First-principles data

With GGA-PBEsol, we obtain for CaPbHfNbO$_{6}$ (P4/nmm) a calculated band gap of 0.00 eV.

With MACE-MPA-0 (machine-learned potential), we obtain for Ta$_{3}$SiC (Cmcm) (remark: without LO-TO splitting) a maximum zone-center phonon frequency (no LO-TO splitting) of 658 cm^-1.